Calculated properties

A Zn atom (neighbours O at 1.91, 1.99, 2.04 and 2.13 Å; nearest metal Ga at 2.91 Å; 2.12 Å from the defect) at an O vacancy (charge +2; the missing O was bonded to 2 In and 2 Zn; nearest metals Zn at 2.1 Å, In at 2.3 Å, In at 2.4 Å, Zn at 2.6 Å and Ga at 3.2 Å) in amorphous InGaZnO4 was studied in r2SCAN (remark: such values missed their lab check; a learned potential made the glass; the sign means little, as η is near 1), where its ⁶⁷Zn NMR quadrupolar coupling parameter C_Q equals 24.8 MHz and its η_Q equals 0.92.